DFT results

1. Ir₃Zn₂(10-11) slab (space group R-3m), 4.7 Å film: PBEsol average nearest-neighbor distance 2.509 Å, slab thickness between the outermost nuclei 4.489 Å, minimum interatomic distance 2.461 Å